compound & case & theory & remark & quadrupole coupling C_Q of ⁶⁷Zn [MHz] \\
\hline
low-density amorphous InGaZnO$_{4}$ (5.24 g/cm³) & Zn atom (bonded to 4 O at 1.90 to 2.13 Å), undefected host, quenched structure no. 5 & r²SCAN with semicore states & such values missed their lab check; a learned potential made the glass & -21.7 \\